Calculated properties

formula; symmetry; system; theory; remark; result
hexagonal Cl2 Ni1; P6₃mc, no. 186; Sb_Ni, 1-in-18 replacement; rVV10; -; "total magnetic moment per cell 33 Bohr magnetons; max. atomic spin moment ms 1.486 Bohr magnetons"
tetragonal Ba2 N2 Zn1; I4/mmm, no. 139; Oᵢ (q = 0), 25 atoms/cell; r2SCAN+rVV10; -; "total magnetic moment per cell 2 Bohr magnetons; max. atomic spin moment ms 0.266 Bohr magnetons"
ZrPd2O6; P-31m; Ir substituting for Pd, 1 in 6; PBEsol; -; "total magnetic moment per cell 1 Bohr magnetons; max. atomic spin moment ms 0.444 Bohr magnetons"
trigonal Al1 As6 In5; P31m, no. 157; Va_As (q = 0) (site 3 of 3), 36 atoms/cell; DD-RSH-CAM; -; "total magnetic moment per cell 1 Bohr magnetons; max. atomic spin moment ms 0.042 Bohr magnetons"
trigonal Pb2 Se1 Sn1 Te2; P3m1, no. 156; Se_Sn (q = 0), 24 atoms/cell; PBEsol+SOC; doubtful: the moment doesn't fit the electron count, so bands are partly filled on this k-mesh; "total magnetic moment per cell 0.970 Bohr magnetons; max. atomic spin moment ms 0.227 Bohr magnetons; max. abs. orbital moment on a single atom 0.007 Bohr magnetons"
trigonal Ba1 Mn1 O6 Pt1; P312, no. 149; Va_Ba (q = 0), 54 atoms/cell; SCAN+rVV10; -; "total magnetic moment per cell 4 Bohr magnetons; max. atomic spin moment ms 2.510 Bohr magnetons"
AgNi2GaF8; Cmmm; neutral F vacancy (4-fold site), 24-atom cell; r2SCAN; -; "total magnetic moment per cell 7 Bohr magnetons; max. atomic spin moment ms 1.757 Bohr magnetons"
RbLiSe; P4/nmm; neutral Li-on-Se antisite, 24-atom cell; PBEsol; -; "total magnetic moment per cell 1.001 Bohr magnetons; max. atomic spin moment ms 0.030 Bohr magnetons"
rhombohedral As2 Ge1 Te4; R3̄m, no. 166; vanadium at the Te position (3-fold site), 1-in-16 replacement; rev-vdW-DF2; doubtful: the moment doesn't fit the electron count, so bands are partly filled on this k-mesh; "total magnetic moment per cell 1.812 Bohr magnetons; max. atomic spin moment ms 1.810 Bohr magnetons"
Fe3CoNi8; Cmmm; neutral Co-on-Fe antisite (next to 1 Co and 11 Ni), 24-atom cell; PBEsol; -; "total magnetic moment per cell 29.27 Bohr magnetons; max. atomic spin moment ms 2.790 Bohr magnetons"
monoclinic Al3 Ga1 In3 P7; Cm, no. 8; Va_P (q = 0) (site 7 of 7), 42 atoms/cell; LDA; doubtful; "total magnetic moment per cell 0.449 Bohr magnetons; max. atomic spin moment ms 0.073 Bohr magnetons"
trigonal Al1 In4 N6 Sc1; P3m1, no. 156; Cd_In (site 4 of 4), 1-in-16 replacement; PBEsol; doubtful; "total magnetic moment per cell 0.250 Bohr magnetons; max. atomic spin moment ms 0.061 Bohr magnetons"